Calculated properties

r2SCAN gives MgPdRh2O6 in Cmmm an average Bader volume of Mg of 5.3 Å^3, an average Bader volume of Pd of 14.7 Å^3, an average Bader volume of Rh of 11.3 Å^3 and an average Bader volume of O of 11.2 Å^3.